With SevenNet-0 (machine-learned potential), we obtain for a 2D sheet of Br<sub>2</sub>CdCl<sub>4</sub>Ge (remark: doubtful: the cell and its end members may not have kept one structure) an E<sub>mix</sub> (reference: CdGeBr<sub>6</sub> and CdGeCl<sub>6</sub> sheets of the same type) of 4.326 meV per atom.